Simulation summary

1. hexagonal yttrium iron gallium germanide (Y₃FeGa₃Ge₂) (P6̄2m): r²SCAN shear modulus 60.4 GPa, Young's modulus 147 GPa, Poisson ratio 0.22, density 6.43 g/cm³, hydrostatic bulk modulus 85.2 GPa, universal anisotropy index 0.39
2. monoclinic cesium samarium zirconium sulfide (Cs₂Sm₂ZrS₆) (C2/m): r2SCAN+rVV10 energy of formation -2.07 eV per atom
3. cubic intermetallic CaYNi₄ (F4̄3m): r²SCAN plasma frequency 3.58 eV, rms Fermi velocity 2.71 ×10⁵ m/s, resistivity times mean free path 11.4 ×10⁻¹⁶ Ω m², spin polarisation of current -12 %
4. orthorhombic scandium rhodium germanide (Sc₆Rh₅Ge) (Immm): r²SCAN electrons per atom (filled shells, Ge 4p) 3.2, band centre from the Fermi level (filled shells, Ge 4p) -3.16 eV
5. monoclinic intermetallic NiAuZn (Cm): r²SCAN states at the Fermi level 0.39 per eV per atom
6. TiTaMn4 (F-43m): r²SCAN states at the Fermi level per eV per atom of its element (Ti 3d) 1.06, states at the Fermi level per eV per atom of its element (Ta 5d) 0.54, states at the Fermi level per eV per atom of its element (Mn 3d) 0.75
7. monoclinic intermetallic Sr₃Pt₂In₃ (C2/m): r²SCAN elastic constant (C44) 21.9 GPa, elastic constant (C55) 12.9 GPa, elastic constant (C66) 41.0 GPa, elastic constant (C15) 2.5 GPa, elastic constant (C25) 1.1 GPa, elastic constant (C35) -4.5 GPa
8. CaMn2As2 (P-3m1): HSE calculated band gap 1.00 eV
9. monoclinic intermetallic LaAgGa (C2/m): r²SCAN nearest neighbours (Ga–Ga) 2.51 Å, nearest neighbours (Ag–Ga) 2.70 Å, nearest neighbours (La–Ag) 3.19 Å
10. tetragonal calcium scandium nickel arsenide (Ca₂ScNi₃As₄) (P4̄m2): r²SCAN unscreened plasma energy of free electrons 2.81 eV, least unscreened plasma energy over polarisations 1.22 eV, lowest plasmon 16.96 eV, sunlight absorbed by an opaque piece 55 %, daylight through a 10 nm film 38 %, width of hyperbolic range 0.08 eV
11. monoclinic intermetallic CaCo₂Sn₂ (C2/m): r²SCAN calculated band gap with spin-orbit coupling 0.00 eV
12. rhombohedral intermetallic CaNiCuZn (R3m): r²SCAN energy of formation -0.18 eV per atom
13. trigonal intermetallic Mg₂Pd₃Cu (P3̄m1): r²SCAN energy of formation -0.56 eV per atom
14. Ag2Cr3NbS8 (P2221): r²SCAN energy of formation -0.87 eV per atom
15. Sc3AgGa (Cmcm): r²SCAN resistivity times mean free path along worst axis 33.4 ×10⁻¹⁶ Ω m², spin polarisation of current -6 %
16. hexagonal holmium rhodium silicide (Ho₂RhSi₃) (P6₃/mmc): r²SCAN elastic constant (C11) 277 GPa, elastic constant (C12) 93.1 GPa, elastic constant (C13) 50.8 GPa, elastic constant (C33) 158 GPa, elastic constant (C44) 68.0 GPa